| crystal | symmetry | case | theory | remark | a_iso(¹¹⁹Sn) [MHz] | anisotropic ¹¹⁹Sn hyperfine coupling constant b (A∥ = a + 2b) [MHz] |
|---|---|---|---|---|---|---|
| rutile SnO2 | P4_2/mnm | gallium substituting for tin neighboring niobium substituting for tin (Ga_Sn–Nb_Sn), charge +1, spin 1/2, about Cs symmetry, nucleus: Sn with 6 O at 2.05 to 2.09 Å, 4.72 Å from the atom with the most spin, mean of 2 alike | HSE06 | the isotropic part lacks core polarization | 19.6 | -1.10 |